Compound; Space group; expt.; Theory; Enthalpy of formation [eV per atom]
sigma-Ta2Al; P42/mnm; formation enthalpy = -34.2 kJ/mol (298 K, Knudsen effusion mass spectrometry); AM05; -0.25